Calculations on a C vacancy near the interface of nitrided SiO2 on the polar faces of 4H-SiC (3.8 Å into the 4H-SiC from interface 1, the Si face, (0001), of 4H-SiC against nitrided SiO2, at a site bonded to 4 Si, Fermi level at the VBM of 4H-SiC, against graphite) with r2SCAN meta-GGA (remark: one site in one model; not checked against measurements) yield a ΔEf, charge state +2 of 2.48 eV, a ΔEf, charge state +1 of 3.50 eV, a ΔEf, charge state 0 of 4.81 eV, a ΔEf, charge state -1 of 6.97 eV and a ΔEf, charge state -2 of 9.02 eV. With ωB97M-V/C-PCM//B3LYP-D4, we obtain for the aqueous cleavage of the B-O bond of B(OH)2-OSi(OH)3 (a cluster model of borosilicate glass) by F⁻ (1 further explicit water, etchant at 1 mol/L, an alternative to the lowest path found, associative path) (remark: this method missed its lab check; with so few waters the barrier may be far off) a Gibbs free energy barrier at 25 °C (largest rise from the reactants or any preceding minimum) of 98.9 kJ/mol. Calculations on an O atom (bonded to 3 Ga; to 2 Ga and 1 Zn without the defect; 2.23 Å from the defect) at an O vacancy holding two H (charge 0; as two H on metals; the missing O was bonded to 3 Ga; nearest metals Ga at 1.7 Å, Ga at 1.9 Å, Ga at 2.1 Å, Zn at 2.9 Å and Ga at 3.0 Å) in a-GaZnO (Ga:Zn = 5:1) with r2SCAN meta-GGA (remark: such values missed their lab check; a learned potential made the glass) yield a ¹⁷O quadrupole coupling constant (C_Q) of 6.18 MHz and an electric-field-gradient (EFG) asymmetry η of 0.39. With r2SCAN on HSE06 geometries, we obtain for Ti on Hf's site next to Zr on Hf's site in monoclinic HfO2 (P21/c) (charge +1, spin 1/2, about C1 symmetry, nucleus: Ti with 7 O at 1.88 to 2.24 Å, part of the defect, 2.06 Å from the atom with the most spin) (remark: not checked against measurements) a ⁴⁷Ti quadrupolar coupling constant of 11.5 MHz. Calculations on an O atom (bonded to 4 In; 3.28 Å from the defect) at an O vacancy (charge +2; the missing O was bonded to 4 In; nearest metals In at 2.1 Å, In at 2.3 Å, In at 2.6 Å, In at 2.7 Å and In at 3.3 Å) in amorphous In2O3 with r2SCAN meta-GGA (remark: not checked against measurements; a learned potential made the glass; without the cell's charged background, about 0.2 eV higher per unit of positive charge; with the core hole its sign may differ) yield an O 1s binding energy shift in the initial-state approximation, relative to the O mean in the pristine film of 0.28 eV and an O 1s binding energy shift without final-state effects, relative to the same atom in the absence of the defect of 0.14 eV. Calculations on the reaction SiCl4(g) → SiCl3* + Cl* (dissociative adsorption; SiCl3 goes to the Si rest atom and Cl to the Si adatom) at an adatom and the nearest rest atom (bare Si and bare Si) on clean Si(111)-2×2 with adatoms (1.54 nm² cell) with transition-state theory on HSE06-D3(BJ)//r2SCAN+rVV10 (remark: r2SCAN+rVV10 missed its lab check on barriers; the saddle may be that of another motion) yield a log10 of the barrier-crossing rate in s⁻¹ per vacant site from the gas phase at 400 °C and 1 Torr of 3.6, a log10 of the barrier-crossing rate in s⁻¹ per vacant site from the gas phase at 600 °C and 1 Torr of 3.2, a log10 of the barrier-crossing rate in s⁻¹ per vacant site from the gas phase at 800 °C and 1 Torr of 2.9, a log10 of the barrier-crossing rate in s⁻¹ per vacant site from the gas phase at 1000 °C and 1 Torr of 2.8, a log10 surface reaction rate constant (s⁻¹, from the adsorbed state, 400 °C) of 9.6 and a log10 surface reaction rate constant (s⁻¹, from the adsorbed state, 600 °C) of 10.1. With RPBE, we obtain for diffusion of indium along the Σ3 (112)[1-10] symmetrical tilt grain boundary in body-centered cubic molybdenum (remark: the same calculation in r2SCAN missed its lab check) a diffusion barrier of the In_MoV_Mo pair along [1-10] of 1.58 eV and a diffusion barrier of the In_MoV_Mo pair along [11-1] of 1.36 eV. Calculations on the reaction N2H4* → 2 NH2* on Ru(0001) precovered with 9.8 CO per nm² (1.02 nm² cell) with optB88-vdW//rev-vdW-DF2 (remark: the same calculation in rev-vdW-DF2 missed its lab check on clean surfaces' barriers) yield an Ea from the adsorbed reactant of 0.74 eV, a reverse activation barrier from the separately adsorbed products of 1.84 eV and a change in apparent activation energy relative to the clean surface, both measured from the gas phase of -0.06 eV. Calculations on the reaction Ga* + 3 F* + 2 Hacac(g) → Ga vacancy + GaF(acac)2(g) + 2 HF(g) at a top Ga atom (originally bonded to 6 F) on six-coordinated surface site of GaF3(01-12) (2.01 nm^2 surface supercell) with rev-vdW-DF2//r2SCAN+rVV10 (remark: r2SCAN+rVV10 missed its lab check on which materials etch) yield an overall reaction energy per removed atom of 2.79 eV. With HSE06-D3(BJ)//r2SCAN+rVV10, we obtain for the reaction O-Sb(OEt)2* + Sb(SiMe3)3 → O-Sb(OEt)(Sb(SiMe3)2)* + SiMe3(OEt) (ligand swap with a co-reactant; following O-H* + Sb(OEt)3 → O-Sb(OEt)2* + EtOH; the grafted Sb is bonded to one O of the surface) on hydroxylated α-cristobalite SiO2(101) with 4.9 single silanols per nm² (periodic surface cell, 1.63 nm²) (remark: not checked against measurements) an Ea (relative to the adsorbed state) of 1.36 eV, an ETS relative to separated reactants of 0.28 eV and an activation energy of the reverse reaction starting from the adsorbed products of 0.94 eV. Calculations on the La-Ga pair (La_Al–Ga_Al) in α-alumina (R-3c) (charge +2, spin 1, about C1 symmetry, nucleus: O with 4 Al at 1.87 to 2.24 Å and 1 O at 2.11 Å, 7.3 Å from the atom with the most spin) with r2SCAN on HSE06 geometries (remark: in a test radical the isotropic part was over 25% off the all-electron value) yield an isotropic ¹⁷O HFCC of -39.2 MHz and an axial component of the ¹⁷O hyperfine tensor, (A∥ − A_iso)/2 of -40.5 MHz. Calculations on a Zn atom (bonded to 4 O; 2.27 Å from the defect) at an O vacancy holding two H (charge 0; as two H on metals; the missing O was bonded to 2 Ga and 1 Zn; nearest metals Ga at 1.8 Å, Ga at 1.9 Å, Zn at 2.4 Å, Zn at 2.6 Å and Ga at 3.4 Å) in amorphous Ga-Zn oxide (Ga:Zn = 1:1) with r2SCAN meta-GGA (remark: such values missed their lab check; a learned potential made the glass; includes a lasting rearrangement of the glass; the sign means little, as η is near 1) yield a nuclear quadrupole coupling constant C_Q of ⁶⁷Zn of -17.8 MHz and an electric-field-gradient (EFG) asymmetry η of 0.98. With rev-vdW-DF2, we obtain for the reaction Si3H8* + Br* → SiH3SiH2SiH2* + HBr* on Si-terminated tetragonal MoSi2(112) precovered with 6.5 Br per nm² (1.24 nm² cell) (remark: this method missed its lab check on clean surfaces' barriers; the surface itself rearranges; the layer has a lower arrangement that the search missed; the barrier may be too high, as the path starts above the reactants' lowest state; the layer rearranges into a higher form than its reference, and a lower one may exist) a barrier height from the separately adsorbed reactants of 2.30 eV. Calculations on the gas-phase dissociative ionization e⁻ + Cu(nacnac)(N2) → Cu(N2) + nacnac⁺ (rearranged) + 2 e⁻ (nacnac: N,N'-dimethyl-2,4-pentanediiminato) with PBE0-D3(BJ)//ωB97X-D3(BJ) (remark: not checked against measurements; a ligand is only loosely held, with no true bond) yield a thermodynamic threshold (T = 0 K) of 8.34 eV. Calculations on the S-B pair (S_C–B_C) in cubic diamond (carbon) (global-minimum configuration found for each charge state) with HSE06 hybrid DFT yield a relaxation volume ΔV_rel of the -1 charge state, Fermi energy at the valence band edge of 10.1 Å^3, a relaxation volume in charge state -1 with the Fermi level at the conduction band minimum of 9.2 Å^3, a (dE_f/dε_∥)_min over orientations, (001) biaxial strain, tension positive, q = -1, EF = E_VBM of -822 meV/%, a maximum dE_f/dε over defect orientations for biaxial tensile strain in the (001) plane, q = -1, EF at the VBM of -371 meV/%, a dE_f/dε for uniaxial stress ∥ [110] (ε > 0 in tension, q = -1, EF = E_VBM, min. over orientations) of -662 meV/% and a strain coefficient of the formation energy (tension positive) for uniaxial loading along [110] with free lateral relaxation, most positive over orientations, charge -1, Fermi level at EV of -152 meV/%. Calculations on the aqueous cleavage of the Si-O bond of Si(CH3)2-O in the ring Si(CH3)2O(SiH2O) (a cluster model of a low-k organosilicate) by water (helped by H3PO4) (3 further explicit waters, etchant at 1 mol/L, associative path) with ωB97M-V/SMD//B3LYP-D4 (remark: this method missed its lab check; a structure keeps a stray imaginary mode) yield a G_rel of the product complex (25 °C, reference: infinitely separated reactants) of -77.0 kJ/mol. Calculations on Ga_P substitutional defect at a 90° Shockley partial with P core in cubic InP (indium phosphide) (F-43m) (Burgers vector 1/6⟨112⟩, line along ⟨110⟩, glide plane (111), core structure: glide set, with the double-period reconstruction, one defect per 16.7 Å of line) with dielectric-dependent r2SCAN hybrid on r2SCAN geometries (remark: the same calculation in r2SCAN missed its lab check in Si) yield a segregation energy to the dislocation for charge state 0, sign chosen so that positive means attraction of 1.83 eV. With r2SCAN on r2SCAN+rVV10 geometries, we obtain for the reaction Si-C + H2 → Si-H + H-C of one molecule with one Si-C bond in hydrogenated amorphous silicon carbonitride (SiCN:H) with 21% H (modelled as Si46N32C26H28) (at one 1.9 Å bond picked as typical, with the attacked Si bonded to 3 N and 1 C, and the leaving C to 1 H and 3 Si at angles of 87°, 123° and 136° to the bond) (remark: not checked against measurements; the glass is a bond-switching model; this glass's gap and easiest reactions may be those of defects) an energy of the molecular precursor state relative to the gas-phase molecule plus the empty glass of 0.24 eV. With rev-vdW-DF2, we obtain for ring fragment cyclo[C(CHCH2)CHCHCHCH] on Ni/Si-terminated NiSi(010), axes b < a < c a net QTAIM charge on the adsorbate of -1.76 e, an adsorbate-induced work function change, one adsorbate per 1.16 nm² of -0.86 eV and a largest harmonic frequency of the adsorbed species of 3125 cm^-1. Calculations on cubic NaCl (sodium chloride) (Fm-3m) (fully relaxed (001)[110] shear deformation) with RPBE yield a Cauchy shear stress τ under 21% shear deformation of 2.04 GPa, a Cauchy shear stress τ under 24.5% shear deformation of 2.17 GPa, a Cauchy shear stress τ under 28% shear deformation of 2.18 GPa, a Cauchy shear stress τ under 29.8% shear deformation of 2.15 GPa and a Cauchy shear stress τ under 31.5% shear deformation of 2.08 GPa. With PBEsol on r2SCAN geometries, we obtain for a Pt-for-N substitution (Pt_N) in hexagonal TaN (tantalum nitride) (P-6m2) (remark: not checked against measurements) a heat of solution of platinum (references: bulk Pt, N2) of 10.20 eV. With RPBE//rev-vdW-DF2, we obtain for the reaction Al(CH3CH(CH2)CH3)(acac)* → Al(CH3CH(CH2)CH3)* + acac* on Al/Cu-terminated η2-CuAl(001) (axes b < c < a) (acac: acetylacetonate) (remark: this method puts whole depositions too far uphill) a reaction energy relative to isolated adsorbed species, without coadsorbate interactions of 0.57 eV. With PBEsol on HSE06 geometries, we obtain for the Zn-Mn pair (Zn_Ga–Mn_Ga) in wurtzite gallium nitride (P6_3mc) (charge +1, spin 1, about Cs symmetry, nucleus: Mn with 4 N at 1.75 to 1.83 Å, part of the defect and with the most spin) (remark: not checked against measurements) a ⁵⁵Mn NQCC (eQV_zz/h) of 7.33 MHz. Calculations on vacancy-mediated migration of In in hexagonal NbB2 (niobium diboride) (P6/mmm) (replacing niobium, with a niobium-site vacancy as its partner) with PBEsol on r2SCAN geometries (remark: not checked against measurements; activation energies built on it missed their lab check) yield an in-plane migration barrier, (001) plane of 5.88 eV, an upper bound on the migration barrier for three-dimensional diffusion of 8.52 eV and a highest saddle-point energy for solute jumps, relative to the most stable solute–vacancy pair of 0.93 eV. With PBEsol on r2SCAN geometries, we obtain for vacancy-mediated migration of Ca in cubic HfC (hafnium carbide) (Fm-3m) (at a Hf lattice site with a paired Hf vacancy, rich limits bounded by the pure elements or by spontaneously forming vacancies, no competing compounds included) (remark: the same calculation in r2SCAN missed its lab check; an upper bound; a lower path may be missing; diffusion in real samples may be far faster) an activation energy of diffusion with equilibrium vacancies, Hf-rich of 11.78 eV and an activation energy of diffusion with equilibrium vacancies, C-rich of 10.56 eV. Calculations on GaAlAs2 (P-4m2) with C on 12.5% of the Ga sites (1.4×10²¹ cm⁻³) (ordered alloy, periodic array of neutral dopants, at the undoped r2SCAN lattice, no spin-orbit coupling) with LAK on r2SCAN geometries (remark: not checked against measurements; its carriers are neither clearly free nor bound) yield a doping-induced valence band edge shift (aligned at the host cores) of -0.015 eV, a remaining spectral weight at the top of the valence band of 93 %, a C share of the VB edge of 1.0 % and a spin splitting at the top of the valence band (E_minority − E_majority) of 0.025 eV. With HSE06 (partly with r2SCAN force constants) + T-matrix and Boltzmann transport, we obtain for B on Ga's site in alpha-Ga2O3 (R-3c) (charge +4, B relaxed off the site, no free-carrier scattering, 1e20 defects/cm³, averaged over directions) (remark: the same calculation in r2SCAN missed its lab check on dopants that give free carriers; the defect's scattering is probably a little low; rough, as an atom is too loosely held to be harmonic) a κph at T = 200 K of 11.0 W/(m K), a κph at T = 400 K of 6.98 W/(m K) and a κph at T = 600 K of 5.25 W/(m K). With r2SCAN meta-GGA, we obtain for an In atom (bonded to 5 O and 1 H; to 6 O without the defect; 2.23 Å from the defect) at an O vacancy with one H 2.1 Å away (charge -1; as H on metal; the missing O was bonded to 1 In and 2 Ga; the metals nearest to the vacant site are Ga at 1.6 Å, Ga at 1.6 Å, In at 2.3 Å, Ga at 3.5 Å and Ga at 3.8 Å) in amorphous mixed oxide of indium, gallium and zinc in the atomic proportions 2:3:1 (remark: such values missed their lab check, which had only other elements; a learned potential made the glass; metals trap two of the electrons, and in HSE06 such forms are almost never as stable as charge +1) a ¹¹⁵In quadrupolar coupling constant C_Q of 151 MHz and an electric-field-gradient (EFG) asymmetry η of 0.50. With TASK on r2SCAN geometries, we obtain for In2O3 (Ia-3) with F on 1.04% of the O sites (4.8×10²⁰ cm⁻³) (periodic array of neutral dopants, at the undoped r2SCAN lattice, no spin-orbit coupling) (remark: not checked against measurements) a folding-corrected band slope dE/dk at the Fermi surface relative to the undoped band's of 1, an unfolded spectral weight at the Fermi level of 99 %, a F-projected weight of the band at EF of 0.2 % and a band weight on replaced host atom (undoped, at FS) of 0.4 %. Calculations on an ordered monolayer of the amine C10H6F17N (R-NH2 → RNH2*, R = 1H,1H,2H,2H-perfluorodecyl) on clean rutile GeO2(110) (surface density 2.8 molecules per nm², 1 in each cell) with r2SCAN+rVV10 on rev-vdW-DF2 geometries (remark: this kind of calculation missed its lab check; sensitive to the slab's thickness; such changes were mostly too negative) yield a work function change upon coating (vacuum level shift, no band bending) of -1.42 eV. With B2GP-PLYP-D3(BJ)//ωB97X-D3(BJ), we obtain for the gas-phase dissociative electron attachment e⁻ + LaCl2(OSiMe3) → LaCl(OSiMe3) + Cl⁻ (remark: not checked against measurements) a thermodynamic threshold (T = 0 K) of 1.71 eV. With r2SCAN+rVV10, we obtain for the reaction GeH4(g) → GeH3* + H* (dissociative adsorption; GeH3 goes to the In rest atom and H to the In adatom) at an adatom and the nearest rest atom (bare In and bare In) on clean InN(0001) 2x2, In adatom model (periodic surface cell, 1.30 nm²) (remark: this method missed its lab check on barriers; its electronic state is in doubt; the path was followed in a higher electronic state) an activation energy of the reverse reaction of 1.52 eV.